Q: What does hybrid DFT (HSE06) give for CsK3Cu2P2 [Pm]?
A: The calculated band gap Eg is 1.66 eV.